compound & symmetry & case & method & remark & result \\
\hline
InBiTe$_2$ & R-3m, No. 166 & - & r2SCAN & - & calculated band gap 0.00 eV \\
Ca$_4$PtAu & P4/mmm, No. 123 & (101) surface plane, 12.1 Å film & r2SCAN & - & surface energy 0.49 J/m2 \\
SrIrNiZn & R3m, No. 160 & (11-20) surface plane, 4.2 Å film & r2SCAN & - & density of states within about 0.2 eV of the Fermi level 0.672 states/eV per atom \\
NbIrB$_3$ & Cmcm, No. 63 & (001) surface plane, 7.9 Å film & r2SCAN & - & mean distance to the nearest neighbour 1.999 Å; distance between the film's outermost nuclei 6.463 Å; shortest distance between two atoms 1.735 Å \\
Ga3N2P & P3m1 & - & HSE12 & - & density of states within about 0.2 eV of the Fermi level 0.035 states/eV per atom \\
Cs$_2$PbF$_2$Cl$_2$ & I4/mmm, No. 139 & (100) surface plane, 4.9 Å film & PBEsol & - & calculated smallest direct gap 4.362 eV \\
ZrCu$_3$ & P6$_3$/mmc, No. 194 & - & optB88-vdW & - & density of states within about 0.2 eV of the Fermi level 0.738 states/eV per atom \\
MgLaSi$_2$ & I4$_1$/amd, No. 141 & (110) surface plane, 6.0 Å film & MACE-MPA-0 (machine-learned potential) & - & surface energy 1.01 J/m2 \\
Sb4Se3Te3 & Immm & (001) surface, 10.8 Å film & LDA & doubtful: it includes the strain energy of another functional's geometry & surface energy 0.26 J/m2 \\
BaSrPtSi & R3m & - & PBEsol & - & formation energy -0.71 eV/atom \\
L12 Pt3Ag & Pm-3m & Re substituting for Pt, 1 in 24 & HSE06 & doubtful & substitution energy 0.71 eV \\
Li2AgInCl6 & R3 & neutral Li vacancy (site 1 of 2), 30-atom cell & r2SCAN+rVV10 & - & net spin moment of the cell 0.967 μB; largest spin moment on one atom 0.268 μB \\
Mg$_2$La & P6$_3$/mmc, No. 194 & lead substituting for magnesium (site 1 of 2), 1 in 24 & r2SCAN+SOC & - & density of states within about 0.4 eV of the Fermi level 0.958 states/eV per atom \\
Mg$_3$Pt$_{12}$Ge & P4/mmm, No. 123 & neutral germanium-on-platinum antisite (site 2 of 5), 32-atom cell, from the pure elements & optPBE-vdW & doubtful: it includes the strain energy of another functional's geometry & formation energy 0.81 eV \\
NbFeS$_5$ & P2$_1$/m, No. 11 & nanosheet, 2 layers & rVV10 & - & density of states within about 0.2 eV of the Fermi level 0.443 states/eV per atom; spin polarisation near the Fermi level -60.71 %; largest spin moment on one atom 1.405 μB \\
CaMo$_6$S$_8$ & R-3, No. 148 & chlorine substituting for sulfur (next to 1 Ca and 3 Mo), 1 in 16 & r2SCAN+SOC & - & density of states within about 0.4 eV of the Fermi level 0.459 states/eV per atom \\
BaLa$_2$Co & P-3m1, No. 164 & (11-20) surface plane, 8.1 Å film & mBEEF & - & density of states within about 0.2 eV of the Fermi level 1.181 states/eV per atom \\
SrIrCuZn & R3m, No. 160 & (11-20) surface plane, 6.4 Å film & mBEEF & doubtful: it includes the strain energy of another functional's geometry & surface energy 1.07 J/m2 \\
CaPt4Ge2 & P42/mnm & neutral Pt-on-Ge antisite, 28-atom cell, from the pure elements & PBEsol & - & formation energy 1.43 eV \\
ordered Hf$_{0.75}$Ti$_{0.25}$Se$_2$ & P-3m1, No. 164 & phosphorus substituting for selenium (site 3 of 4), 1 in 24 & r2SCAN+D3(BJ) & - & lattice constant a 3.709 Å; lattice constant c 24.25 Å; mean distance from the doped site to its 3 nearest neighbours 2.437 Å; change in volume per atom -1.397 % \\
La4As3Se & P2/c & neutral As-on-Se antisite, 32-atom cell & WC & - & density of states within about 0.4 eV of the Fermi level 0.254 states/eV per atom \\
Mo4Co3 & P6/mmm & - & r2SCAN+rVV10 & - & formation energy 0.13 eV/atom \\
SrIr$_5$Zn$_7$ & C2, No. 5 & cadmium substituting for zinc (next to 5 Ir, 1 Sr and 4 Zn), 1 in 14 & r2SCAN & - & substitution energy 0.55 eV \\
Ga$_4$NAs$_3$ & Amm2, No. 38 & zinc substituting for gallium (next to 2 N), 1 in 16 & optPBE-vdW & doubtful: it includes the strain energy of another functional's geometry & substitution energy 0.01 eV \\
Mg$_3$Ga$_2$GeO$_8$ & Cm, No. 8 & neutral gallium vacancy (site 1 of 2), 28-atom cell & vdW-DF-cx & - & net spin moment of the cell 2.998 μB; largest spin moment on one atom 0.548 μB \\
CoMn$_2$TiO$_6$ & R3, No. 146 & magnesium substituting for manganese (site 1 of 2), 1 in 8 & PBEsol & - & substitution energy -2.21 eV \\
SrCuCo2F8 & Cmmm & - & r2SCAN+rVV10 & - & largest spin moment on one atom 2.732 μB \\
ThPtIn & P-62m, No. 189 & (10-10) surface plane, 19.5 Å film & HSE06 & - & calculated band gap 0.00 eV \\
La$_4$PoTe$_3$ & Pm-3m, No. 221 & - & HSE06 & - & density of states within about 0.4 eV of the Fermi level 0.628 states/eV per atom; highest zone-centre vibration of the computed cell 145.7 cm⁻¹; energy of mixing from LaPo and LaTe in the Fm-3m structure 6.182 meV/atom \\
UPb$_2$ & Cmmm, No. 65 & (100) surface plane, 9.0 Å film & PBEsol & - & work function 3.89 eV \\
Mo$_2$PtC & P-3m1, No. 164 & - & r2SCAN & - & lattice constant a 2.912 Å; lattice constant c 7.053 Å; density 12.79 g/cm³; mean distance to the nearest neighbour 2.285 Å; shortest distance between two atoms 2.111 Å \\
FeNi$_2$S$_4$ & I4$_1$/amd, No. 141 & neutral sulfur vacancy, 28-atom cell, from the pure elements & r2SCAN & doubtful & formation energy -0.22 eV \\